| Crystal | Symmetry | Case | observed | Functional | Remark | Result |
|---|---|---|---|---|---|---|
| InSbO4 (011) | No. 14 | - | - | HSE06, with the vacuum from r²SCAN+rVV10 | - | ionisation energy by HSE06 8.99 eV; electron affinity by HSE06 6.18 eV |
| Lu3Si5 contact to 3 × 10²⁰ cm⁻³ doped Si | - | - | - | PBEsol | - | work of separation 2.77 J/m²; Fermi level's depth in the slab's own bands 0.017 eV |
| crystal of ZnTe with arsenic doping of 10^18.06 per cm³, thermally annealed at 500 °C following 1000 °C growth at anion share 0.48 under hydrogen at 10^−1 bar | - | - | - | HSE (33% exact exchange) defect and phase energies in mass action | - | supersaturation -0.705 eV |
| K5AlS4 | No. 23 | - | - | r2SCAN | - | formation energy -1.41 eV per atom |
| Ac2PtAg | No. 26 | - | - | r2SCAN | - | density 10.64 g/cm³; energy above competing phases 41 meV/atom; cohesive energy 4.65 eV/atom; states at Fermi level 0.71 per eV per atom |
| LiCaBi | No. 62 | - | - | r2SCAN | - | formation energy -0.97 eV per atom |
| ThRhP | No. 187 | - | - | r2SCAN | - | volume 19.7 Å³ per atom |
| TiV2Ru5Ge2 | P4/mbm | - | - | r2SCAN | - | net magnetic moment 0.24 μB per atom |
| NaN3 | No. 166 | - | - | HSE06+D3 | - | volume 14.1 Å³ per atom |
| CaRhSi | No. 129 | - | - | r2SCAN | - | net magnetic moment 0.00 μB per atom |
| Ca3IrO | Pm-3m | (110) surface, another cut | - | r2SCAN | - | surface energy 1.06 J/m² |
| Pt2Si | No. 62 | - | Pt2Si (I4/mmm): density 16.268 g/cm³ (X-ray) | r2SCAN | - | density 15.79 g/cm³; energy above competing phases 123 meV/atom; cohesive energy 5.99 eV/atom; states at Fermi level 0.14 per eV per atom |
| ThNH | F-43m | (110) surface | - | r²SCAN+rVV10 | - | surface energy 1.44 J/m² |
| homoepitaxial Al(100) film grown at 100 ML/s, 385 K and −2% strain | - | - | - | PBE barriers and bonds in kinetic Monte Carlo | - | log10 of the islands per cm² 12.97; seed left bare at 1 ML 8.16 % |
| RbMoO2(AsO4) | No. 70 | - | - | r2SCAN | - | formation energy -1.88 eV per atom |
| CaYSi2 (110) | No. 31 | - | - | r2SCAN | - | surface energy 0.99 J/m² |
| Sr3Ca5Hf4O16 | No. 5 | - | - | r2SCAN | - | net magnetic moment 0.00 μB per atom |
| Na2CoIrS4 (100) | No. 12 | spin-paired calculation | - | r²SCAN+rVV10 | may be polar | surface energy 1.39 J/m² |
| L12 NbRh3 | - | - | - | r²SCAN+rVV10 | - | net magnetic moment 0.00 μB per atom |
| ScNi2Si2 | No. 139 | - | - | r2SCAN | - | formation energy -0.81 eV per atom |
| BaOsF6 | No. 148 | - | - | r2SCAN | the magnetic order is undecided | net magnetic moment 0.25 μB per atom |
| NbRuP (210) | No. 62 | - | - | learned potential, on a structure that it relaxed and DFT didn't | - | adsorption energy of H by a learned potential, which relaxed the structure -0.86 eV; adsorption energy of N by a learned potential, which relaxed the structure -0.51 eV; adsorption energy of H less that of N by a learned potential, which relaxed the structure -0.35 eV |
| Si3BC3P | No. 156 | - | - | r2SCAN | - | formation energy -0.27 eV per atom |
| F on Ge(111) | - | - | - | r²SCAN | - | ionisation potential 7.22 eV |